First-principles data

Within rev-vdW-DF2, the band of the torsion of OH bonded to Si (the higher in wavenumber of 2 such; one mode per cell) at the reacting site after the step O-H* + SiPh(OMe)3 → O-SiPh(OMe)2* + MeOH on α-cristobalite SiO$_2$(101) surface with 4.9 single silanol groups per nm² (1.6 nm² surface cell) (remark: such values missed their lab check in r2SCAN+rVV10; the product may have lower forms) is found to have a band position (harmonic approximation) of 824 1/cm.

Within B2GP-PLYP-D3(BJ)//ωB97X-D3(BJ), the gas-phase dissociation Sb(SH) → Sb + SH (remark: not checked against measurements) is found to have a bond cleavage energy at 0 K of 2.34 eV.